Computed values

At the r2SCAN+rVV10 level, a surface Al atom (bonded to 5 O, and to O of the adsorbate; 0.9 Å below the adsorbate-free surface's top heavy atom) beside the adsorbed product of the step OH* + CF3COOH → O2CCF3* + H2O on hydroxyl-terminated α-Al2O3(0001) at a bridging OH coverage of 15.3 nm⁻² (θ = 0.73 nm⁻²) (remark: the product may have lower forms) shows a smallest bond length d(Al–O) of 1.80 Å, a longest Al–O bond length of 1.94 Å and a bond length between surface Al and adsorbate O of 1.90 Å.